Simulation summary

compound & system & method & remark & thermodynamic threshold energy at 0 K [eV] \\
\hline
the gas-phase dissociative electron attachment e⁻ + RhCl(PF3) → Rh(PF3) + Cl⁻ & - & CCSD(T)//ωB97X-D3(BJ) & not checked against measurements; a ground state's spin is unsure & -0.39 \\
gas-phase dissociative ionization e⁻ + BH(OtBu) → B(OtBu) + H⁺ + 2 e⁻ & - & r2SCAN-D4//ωB97X-D3(BJ) & not checked against measurements & 16.19 \\
the gas-phase dissociative electron attachment e⁻ + TiCl2(OH)2 → TiCl(OH)2⁻ + Cl & - & ωB97M-V//ωB97X-D3(BJ) & not checked against measurements; a ground state's spin is unsure & 3.19 \\
reaction Ir(O₂CH)₂(g) + e⁻ → Ir(O₂CH)(g) + O₂CH⁻(g) & - & B2GP-PLYP-D3(BJ)//ωB97X-D3(BJ) & not checked against measurements; a ground state's spin is unsure & 1.58 \\
the gas-phase dissociative electron attachment e⁻ + W(CO)4(CNMe) → W(CO)4⁻ + CNMe & CNMe: methyl isocyanide & B2GP-PLYP-D3(BJ)//ωB97X-D3(BJ) & not checked against measurements & 0.30 \\
dissociation of an isolated TaHF molecule into TaF and H⁻ upon capture of a free electron & - & ωB97M-V//ωB97X-D3(BJ) & not checked against measurements; a ground state's spin is unsure & 1.92 \\
the gas-phase dissociative electron attachment e⁻ + Ru(allyl)(cod) → Ru(allyl)⁻ + cod & cod: 1,5-cyclooctadiene & ωB97M-V//ωB97X-D3(BJ) & not checked against measurements; a ground state's spin is unsure; spin-contaminated; lacks the spin-orbit correction & 2.65 \\
gas-phase dissociative electron attachment e⁻ + BH2(SMe) → BH(SMe)⁻ + H & - & PBE0-D3(BJ)//ωB97X-D3(BJ) & not checked against measurements & 3.68 \\
gas-phase dissociative electron attachment e⁻ + SeHEt → SeH + C2H5⁻ & - & B2GP-PLYP-D3(BJ)//ωB97X-D3(BJ) & not checked against measurements & 2.89 \\
electron-impact ion-pair formation from gas-phase MnO₂F giving MnO₂⁺ and F⁻ & - & PBE0-D3(BJ)//ωB97X-D3(BJ) & not checked against measurements; the double hybrid and the other functionals disagree; a ground state's spin is unsure & 11.29 \\
gas-phase ion-pair formation e⁻ + C5F10O → i-C3F7⁻ + CF3CO⁺ + e⁻ & parent molecule: perfluoro(3-methyl-2-butanone) & r2SCAN-D4//ωB97X-D3(BJ) & not checked against measurements & 9.41 \\
electron-impact ion-pair formation from gas-phase HO₂ giving OH⁺ and O⁻ & parent molecule: hydroperoxyl radical & PBE0-D3(BJ)//ωB97X-D3(BJ) & not checked against measurements & 14.48 \\
electron-induced ion-pair dissociation of gaseous W(CO)₅(PH₃) into PH₃⁺ and W(CO)₅⁻ & - & ωB97M-V//ωB97X-D3(BJ) & not checked against measurements & 9.42 \\
electron-impact ion-pair formation of Be⁺ and O⁻ from gas-phase BeO & - & ωB97M-V//ωB97X-D3(BJ) & not checked against measurements & 12.04 \\
F atom elimination from GeF₃ upon gas-phase electron capture to leave the GeF₂⁻ anion & - & B2GP-PLYP-D3(BJ)//ωB97X-D3(BJ) & not checked against measurements & 2.13 \\
gas-phase dissociative ionization e⁻ + InMe → In + CH3⁺ + 2 e⁻ & - & B2GP-PLYP-D3(BJ)//ωB97X-D3(BJ) & not checked against measurements & 11.95 \\
electron-impact ion-pair formation from gas-phase NCl₂Br giving NCl₂⁺ and Br⁻ & - & B2GP-PLYP-D3(BJ)//ωB97X-D3(BJ) & not checked against measurements & 7.77 \\
the gas-phase ion-pair formation e⁻ + MoCpBr2 → MoBr2⁻ + Cp⁺ + e⁻ & - & PBE0-D3(BJ)//ωB97X-D3(BJ) & not checked against measurements & 9.45 \\
electron-induced dipolar dissociation of gaseous NbO(NH₂) into NbO⁺ and NH₂⁻ & - & B2GP-PLYP-D3(BJ)//ωB97X-D3(BJ) & not checked against measurements & 10.11 \\
dissociation of an isolated AsF₂Cl molecule into AsFCl and F⁻ upon capture of a free electron & - & r2SCAN-D4//ωB97X-D3(BJ) & not checked against measurements & 1.44 \\
gas-phase dissociative electron attachment e⁻ + HfCp(NMe2)3 → HfCp(NMe2)2⁻ + NMe2 & - & ωB97M-V//ωB97X-D3(BJ) & not checked against measurements & 3.94 \\
gas-phase dissociative ionization e⁻ + SiMe3(OPh) → SiMe2(OPh) + CH3⁺ + 2 e⁻ & - & ωB97M-V//ωB97X-D3(BJ) & not checked against measurements & 13.82 \\
electron-induced dipolar dissociation of gaseous AlH₂(CF₃) into AlH₂⁺ and CF₃⁻ & - & r2SCAN-D4//ωB97X-D3(BJ) & not checked against measurements & 8.87 \\
the gas-phase ion-pair formation e⁻ + ZnCl(acac) → ZnCl⁻ + acac⁺ (rearranged) + e⁻ & acac: acetylacetonato & B2GP-PLYP-D3(BJ)//ωB97X-D3(BJ) & not checked against measurements & 10.47 \\